Computed values

Task: estimate the r²SCAN result for a PbFCl-type ZrOS(0 0 1) slab (S-terminated, with Zr beneath).
Answer: directionally averaged tensile surface stress 5.1 N/m

Task: estimate the r²SCAN result for the (0 0 1) surface plane of Ir-Au-Zn compound IrAu4Zn5 (space group P4/mmm) (terminated by a half layer of Zn, with Au, Zn, Au, Zn and Ir beneath).
Answer: directionally averaged tensile surface stress 2.0 N/m

Q: What does r²SCAN give for the (11-20) surface plane of silver zinc fluoride (Ag7ZnF12) (space group R-3) (F-terminated, with Ag beneath)?
A: The directionally averaged tensile surface stress is 0.0 N/m.

Q: What does r²SCAN give for the (1 1 1) surface plane of Sr-Ca-Sn compound Sr2CaSn5 (space group Cmcm) (Ca-terminated, with Sr beneath)?
A: The directionally averaged tensile surface stress is 0.4 N/m.

Task: estimate the r²SCAN result for the (1 1 0) surface plane of Co-Ga-Al compound CoGa2Al (space group Cmcm) (Al-terminated, with Co beneath).
Answer: directionally averaged tensile surface stress 1.1 N/m

Q: What does r²SCAN give for the (0 0 1) surface plane of V-Ir-Pt compound V3Ir2Pt (space group P4/mmm) (terminated by a half layer of Pt, with V beneath)?
A: The directionally averaged tensile surface stress is 0.9 N/m.

Task: estimate the r²SCAN result for the (1 0 0) surface plane of silver chromium oxide (Ag2Cr2O7) (space group P-1) (O-terminated, with O and O beneath).
Answer: directionally averaged tensile surface stress 0.2 N/m

Q: What does r²SCAN+rVV10 give for the (1 0 1) surface plane of silver cadmium indium sulfide (AgCd2InS4) (space group I-42m) (terminated by a half layer of Ag, with S beneath)?
A: The directionally averaged tensile surface stress is -0.1 N/m.

Q: What does r²SCAN give for the (1 0 1) surface plane of hafnium palladium indium antimonide (Hf2Pd2InSb) (space group I-42d) (terminated by a half layer of Pd, with HfSb beneath)?
A: The directionally averaged tensile surface stress is 1.3 N/m.

Task: estimate the r²SCAN result for the (1 0 1) surface plane of modderite (CoAs) (As-terminated, with Co2As beneath).
Answer: directionally averaged tensile surface stress 3.6 N/m

Q: What does r²SCAN give for the (031) surface of MgZr6N (space group P-1) (ending in 3 Zr over MgN)?
A: The directionally averaged tensile surface stress is 1.6 N/m.

Task: estimate the r²SCAN result for a monoclinic AgSbS2(1 0 2) slab (space group C2/c) (S-terminated, with S and Ag2Sb2 beneath).
Answer: directionally averaged tensile surface stress 0.1 N/m

Q: What does r²SCAN+rVV10 give for an ordered ZnTe0.5Se0.5(1 1 2) slab (space group P-4m2) (Zn2TeSe-terminated, with Zn2TeSe beneath)?
A: The directionally averaged tensile surface stress is 0.4 N/m.

Task: estimate the r²SCAN result for the (0 1 0) surface plane of titanium nitride (Ti6N5) (space group C2/m) (terminated by a half layer of Ti2N, with Ti2N2 beneath).
Answer: directionally averaged tensile surface stress 1.4 N/m

Task: estimate the r²SCAN result for the (1 0 0) surface plane of yttrium gold antimonide (Y3Au3Sb4) (space group I-43d) (terminated by a half layer of Y2Au2, with 2 Sb beneath).
Answer: directionally averaged tensile surface stress 1.0 N/m

Task: estimate the r²SCAN result for a hexagonal GdInO3(11-20) slab (O-terminated, with 2 O, 3 In, 2 O, O and Gd6O6 beneath).
Answer: directionally averaged tensile surface stress 1.0 N/m

Q: What does r²SCAN+rVV10 give for the (100) surface of ThAs (space group Fm-3m) (ending in ThAs over ThAs)?
A: The directionally averaged tensile surface stress is 1.9 N/m.

Q: What does r²SCAN give for the (1 0 -1) surface plane of La-Mg-Rh compound LaMg3Rh (space group P21/m) (La-terminated, with 2 Mg beneath)?
A: The directionally averaged tensile surface stress is 1.0 N/m.

Task: estimate the r²SCAN result for the (0001) surface plane of Sc-Ga compound Sc5Ga3 (space group P63/mcm) (terminated by a half layer of Sc, with Sc3Ga3 beneath).
Answer: directionally averaged tensile surface stress 0.1 N/m

Q: What does r²SCAN+rVV10 give for a CsPbPSe4(0 1 0) slab (space group Pnma) (terminated by a half layer of Se, with CsPbPSe2 beneath)?
A: The directionally averaged tensile surface stress is -0.1 N/m.

Task: estimate the r²SCAN result for the (0 0 1) surface plane of yttrium iridium oxide (YIrO5) (space group C2/c) (terminated by a half layer of YO, with O beneath).
Answer: directionally averaged tensile surface stress 0.9 N/m

Task: estimate the r²SCAN result for the (1 1 0) surface plane of cobalt nickel arsenide (CoNiAs4) (space group P2/m) (terminated by 2 As, with CoNi beneath).
Answer: directionally averaged tensile surface stress -0.2 N/m

Q: What does r²SCAN give for an AgSbAsO6(1 1 -2) slab (space group C2/c) (O-terminated, with O and O beneath)?
A: The directionally averaged tensile surface stress is -0.3 N/m.

Q: What does r²SCAN give for a gamma-MoNi3(0 1 0) slab (terminated by a half layer of Ni, with MoNi beneath)?
A: The directionally averaged tensile surface stress is 2.8 N/m.